Simulation summary

FePt4Pd(110) slab (P4/mmm, tetragonal), film thickness 3.9 Å
functional: PBEsol+DMFT
largest lasting moment of a d shell in the paramagnet: 2.902 μB
largest instantaneous moment of a d shell: 3.036 μB